Computed values

Crystal & Space group & Case & Method & Remark & Result \\
\hline
m-HfO$_{2}$ & - & Hf-site Y neighboring Hf-site Ti, defect charge of -1 & DFT (r2SCAN) & - & O Bader charge (one atom, 0.7 Å from the defect center) -1.21 e; O Bader charge (one atom, 2.3 Å from the defect center) -1.26 e; O Bader charge (one atom, 2.4 Å from the defect center) -1.24 e; O Bader charge (one atom, 2.5 Å from the defect center) -1.37 e; mean Bader charge per atom for 3 O atoms lying 3.0 Å from the defect center -1.33 e; Hf Bader charge (one atom, 3.1 Å from the defect center) 2.65 e \\
α-cristobalite SiO2(101) with 4.9 single silanols per nm² & - & O atom (in CH3O3Zn; bonded to 2 O) of the adsorbed product of the step O-ZnMe* + O3 → O-Zn(OOOMe)* (earlier: ZnMe2 binds at O-H and loses Me as CH4), coverage 0.61 per nm² & r²SCAN on r²SCAN+rVV10 geometries & the product may have lower forms; less sure, as electrons probably drifted into a level that the hole pulls down & O Bader charge (core-hole state, incl. hole charge) 0.03 e; number of electrons gained by the adsorbate on core-hole formation from Bader analysis, which overestimates the charge transfer 0.16 \\
c-In$_{2}$O$_{3}$ & - & In-site Mg neighboring In-site Mg, q = 0, 6-fold coordinated In site, host In–O bond lengths 2.13–2.23 Å & DFT (r2SCAN) & - & O Bader charge (one atom, 1.1 Å from the defect center) -1.42 e; O Bader charge (one atom, 2.0 Å from the defect center) -0.76 e; O Bader charge (one atom, 2.6 Å from the defect center) -1.33 e; In Bader charge (one atom, 2.7 Å from the defect center) 1.92 e; mean Bader charge per atom for 2 O atoms lying 2.8 Å from the defect center -1.33 e; mean Bader charge per atom for 2 O atoms lying 3.0 Å from the defect center -1.33 e \\
bare h-La$_{2}$O$_{3}$(0001) & - & surface O atom (bonded to H and 3 La; 0.5 Å above the adsorbate-free surface's top heavy atom) beside reacted H2S (split into SH (on La) and H (on O)), at a coverage of 0.83/nm² & r²SCAN on r²SCAN+rVV10 geometries & other products may be lower & ground-state q$_{Bader}$(O) -1.40 e \\
(OH + H)/Si(100)-(2×1) (one pair per dimer, all OH on one side of the row) & - & O atom (in COS; bonded to C, and to Si of the surface) of reacted COS (inserted into a surface Si-Si bond), at a coverage of 0.85/nm² & r²SCAN on r²SCAN+rVV10 geometries & the surface is metastable, as it has a lower form; other products may be lower & ground-state q$_{Bader}$(O) -1.40 e; O Bader charge (core-hole state, incl. hole charge) -0.84 e; number of electrons gained by the adsorbate on core-hole formation from Bader analysis, which overestimates the charge transfer 0.37 \\
bare wurtzite ZnO(10-10) & - & surface O atom (bonded to 4 Zn; 0.1 Å below the adsorbate-free surface's top heavy atom) beside the adsorbed product of the step WF6 → WF5* + F*, coverage 0.75 per nm² & r²SCAN on r²SCAN+rVV10 geometries & the product may have lower forms & ground-state q$_{Bader}$(O) -1.26 e; O Bader charge (core-hole state, incl. hole charge) -0.79 e \\
(OH + H)/Ge(100)-(2×1) (one pair per dimer, all OH on one side of the row) & - & surface O atom (bonded to H and Ge, and to Zr of the adsorbate; 0.1 Å above the adsorbate-free surface's top heavy atom) beside reacted ZrCl4 (split into Cl3HOZr (with OH from the slab, on O) and Cl (on Ge)), at a coverage of 0.78/nm² & r²SCAN on r²SCAN+rVV10 geometries & other products may be lower & ground-state q$_{Bader}$(O) -1.30 e; O Bader charge (core-hole state, incl. hole charge) -0.91 e \\
hydroxylated α-Al2O3(0001), with 15.3 bridging OH per nm² & - & surface O atom (bonded to 2 Al, and to Al of the adsorbate; accepting an H bond from O; level with the adsorbate-free surface's top heavy atom) beside the adsorbed product of the step O-AlMe2* + H2O2 → O-AlMe(OMe)* + H2O (earlier: AlMe3 monomer binds at O-H and loses Me as CH4), coverage 0.73 per nm² & r²SCAN on r²SCAN+rVV10 geometries & the product may have lower forms & ground-state q$_{Bader}$(O) -1.65 e; O Bader charge (core-hole state, incl. hole charge) -0.93 e \\
bare monoclinic ZrO2(-111) & - & O atom (bonded to C and Si, and to Zr of the surface; one of 3 alike) of intact adsorbed Si(OEt)4, coverage 0.75 per nm² & r²SCAN on r²SCAN+rVV10 geometries & - & ground-state q$_{Bader}$(O) -1.37 e; O Bader charge (core-hole state, incl. hole charge) -0.80 e; number of electrons gained by the adsorbate on core-hole formation from Bader analysis, which overestimates the charge transfer 0.17; range (max − min) of O 1s shifts over like atoms in the initial-state approximation 0.27 eV \\
β-Ga$_{2}$O$_{3}$ & - & Ga-site Sn neighboring Ga-site Mg, charge 0, on the Ga site with 6 O at 1.94 to 2.07 Å, atom: O with 1 Ga at 1.82 Å, 1 Sn at 1.99 Å and 1 Mg at 2.04 Å, 2.0 Å from the defect & DFT (r2SCAN) & - & O Bader charge q (ground state) -1.33 e; Bader charge difference Δq of O (defective minus pristine crystal) -0.03 e \\
cubic Sc$_{2}$O$_{3}$ & No. 206 & O vacancy neighboring Sc-site Zr, q = +1, 6-fold coordinated Sc site, host Sc–O bond lengths 2.08–2.16 Å & DFT (r2SCAN) & - & O Bader charge (one atom, 4.1 Å from the defect center) -1.38 e; O Bader charge (one atom, 4.2 Å from the defect center) -1.39 e \\
α-quartz GeO$_{2}$ & No. 152 & O vacancy neighboring an O vacancy, charge 0, atom: O with 2 Ge at 1.74 to 1.77 Å, 2.8 Å from the defect & DFT (r2SCAN) & the vacancy's electrons may be shared out unevenly & O Bader charge q (ground state) -1.27 e; Bader charge difference Δq of O (defective minus pristine crystal) -0.01 e \\
rutile (TiO$_{2}$) & - & Ti-site Mg neighboring Ti-site Al, charge -3, atom: O with 1 Ti at 1.79 Å, 1 Al at 1.87 Å and 1 Mg at 2.03 Å, 1.9 Å from the defect & DFT (r2SCAN) & - & O Bader charge q (ground state) -1.30 e; Bader charge difference Δq of O (defective minus pristine crystal) -0.13 e \\